Q: What does HSE06 give for the point defect Pb_Ir in Sr4IrO6 (space group R-3c) (sublattice concentration 1/4) (remark: doubtful: it includes the strain energy of another functional's geometry)?
A: The substitution energy is 0.39 eV.

Task: estimate the MACE-MPA-0 (machine-learned potential) result for the point defect Li_Ag (next to 4 Ag, 5 Al and 4 Cu) in Ag3CuAl3 (space group I4mm) (sublattice concentration 1/15).
Answer: substitution energy -0.53 eV

Task: estimate the LDA result for the point defect Ag_Cd (site 2 of 3) in Cd3Zn3SeTe5 (space group P1) (sublattice concentration 1/6) (remark: doubtful: it includes the strain energy of another functional's geometry).
Answer: substitution energy 1.18 eV

Task: estimate the optPBE-vdW result for the point defect I_Te (site 1 of 3) in Ba2AlTe4 (space group P21/m) (sublattice concentration 1/16) (remark: doubtful: it includes the strain energy of another functional's geometry).
Answer: substitution energy -0.61 eV

Q: What does PBEsol give for the point defect Au_Zn (10-fold site) in ZrCu2Zn10 (space group P-1) (sublattice concentration 1/20)?
A: The substitution energy is -0.20 eV.

Q: What does LDA give for the point defect Pt_Au (site 2 of 2) in Ca5Au4In (space group P4/mmm) (sublattice concentration 1/16) (remark: doubtful: it includes the strain energy of another functional's geometry)?
A: The substitution energy is -0.11 eV.

Task: estimate the PET-OMat-S+D3(BJ) (machine-learned potential) result for the point defect Bi_Te (site 2 of 2) in InGa2TeSe2 (space group P3m1) (sublattice concentration 1/8).
Answer: substitution energy 1.30 eV

Task: estimate the optPBE-vdW result for Lu substituting for Ta in Ta2GaC MAX phase (space group P63/mmc) (1 in 16).
Answer: substitution energy -0.23 eV

Task: estimate the PBEsol result for the point defect Mn_Mo in MoPt3 (space group P4/mmm) (sublattice concentration 1/9).
Answer: substitution energy 0.40 eV

Task: estimate the PBEsol result for the point defect Pt_Ag in Au2Ag (space group I4/mmm) (sublattice concentration 1/9) (remark: doubtful).
Answer: substitution energy 0.01 eV

Task: estimate the optB86b-vdW result for the point defect W_Ti in Mg2TiPd9 (space group P4/mmm) (sublattice concentration 1/4) (remark: doubtful: it includes the strain energy of another functional's geometry).
Answer: substitution energy 1.89 eV

Q: What does BEEF-vdW give for the point defect Cs_Fr in Fr2Pd3Te4 (space group Fmmm) (sublattice concentration 1/8) (remark: doubtful: it includes the strain energy of another functional's geometry)?
A: The substitution energy is -0.14 eV.

Q: What does PBEsol give for the point defect Zn_Ga in In3GaBi4 (space group P-43m) (sublattice concentration 1/4)?
A: The substitution energy is 0.17 eV.

Q: What does LDA give for Al substituting for Ga in NaIn2GaF6 (space group Fm-3m) (1 in 4) (remark: doubtful: it includes the strain energy of another functional's geometry)?
A: The substitution energy is -3.78 eV.

Q: What does HSE06 give for the point defect Sn_In in InAl4P5 (space group I-4m2) (sublattice concentration 1/5)?
A: The substitution energy is 1.67 eV.

Q: What does OFR2 give for the point defect Mo_Nb (site 2 of 2) in NbIr (space group Pmma) (sublattice concentration 1/12) (remark: doubtful: it includes the strain energy of another functional's geometry)?
A: The substitution energy is 0.41 eV.

Task: estimate the PBEsol result for the point defect Hf_Ti in Rb2Cu2TiS4 (space group P42/mcm) (sublattice concentration 1/4).
Answer: substitution energy 0.08 eV

Task: estimate the PBEsol result for the point defect Sb_Te in Cu2CdSiS2Te2 (space group Fmm2) (sublattice concentration 1/8).
Answer: substitution energy 0.89 eV

Q: What does PET-OMat-S (machine-learned potential) give for the point defect Sn_Sc (site 2 of 3) in Sc3InN4 (space group Pmmn) (sublattice concentration 1/12)?
A: The substitution energy is 4.84 eV.

Task: estimate the optB88-vdW result for the point defect Se_N in Hf6N2O (space group P-31m) (sublattice concentration 1/6) (remark: doubtful: it includes the strain energy of another functional's geometry).
Answer: substitution energy 3.58 eV

Q: What does PBEsol give for Ga substituting for Mg (site 2 of 2) in Mg2ZnWO6 (space group R3) (1 in 8) (remark: doubtful: the cell isn't fully relaxed)?
A: The substitution energy is 3.26 eV.

Task: estimate the PBEsol result for Hg substituting for Ga in Fe2NiGa (space group I4/mmm) (1 in 9).
Answer: substitution energy 2.01 eV

Task: estimate the PBEsol result for the point defect Sn_Ga (6-fold site) in Y3Cu2Ga9 (space group C2/m) (sublattice concentration 1/18).
Answer: substitution energy 0.43 eV

Q: What does r2SCAN give for the point defect S_C in Zr2C (space group C2/m) (sublattice concentration 1/12)?
A: The substitution energy is -0.90 eV.